Calculated properties

Compound	Case	Functional	Net spin on all the Li atoms [electrons]	Net spin on all the N atoms [electrons]	Net spin on all the O atoms [electrons]	Net spin on all the Zn atoms [electrons]
ZnO	N_O-Li_i associate, spin-1/2 center with charge +1, near-Cs symmetry	PBEsol on HSE06 geometries	0.00	0.53	0.31	0.17